Calculated properties

compound & case & method & remark & electron energy at the peak of the ionisation cross section [eV] \\
\hline
gaseous SiHMe2Cl & name: chlorodimethylsilane & binary-encounter-Bethe (BEB) theory on G0W0 levels//ωB97X-D3(BJ) & not checked against measurements & 68 \\
gaseous Mg(NH2)(NHtBu) & name: amido(tert-butylamido)magnesium & binary-encounter-Bethe (BEB) theory on Hartree-Fock orbitals with an ωB97M-V threshold & not checked against measurements & 72 \\
gaseous GeF2Br2 & name: dibromodifluorogermane & binary-encounter-Bethe (BEB) theory on G0W0 levels//ωB97X-D3(BJ) & not checked against measurements & 77 \\
gaseous InMe2(acac) & name: (acetylacetonato)dimethylindium & binary-encounter-Bethe (BEB) theory on G0W0 levels//ωB97X-D3(BJ) & not checked against measurements & 78 \\
gaseous GeMe3(OAc) & name: (acetato)trimethylgermane & binary-encounter-Bethe (BEB) theory on G0W0 levels//ωB97X-D3(BJ) & not checked against measurements & 76 \\
gaseous SnF(hmds) & name: (bis(trimethylsilyl)amido)fluorotin & binary-encounter-Bethe (BEB) theory on Hartree-Fock orbitals with an ωB97M-V threshold & not checked against measurements & 74 \\
gaseous SiH2(NsBu2) & name: (di-sec-butylamido)dihydridosilicon & binary-encounter-Bethe (BEB) theory on G0W0 levels//ωB97X-D3(BJ) & not checked against measurements & 70 \\
gaseous SbS & name: antimony monosulfide & binary-encounter-Bethe (BEB) theory on G0W0 levels//ωB97X-D3(BJ) & not checked against measurements & 51 \\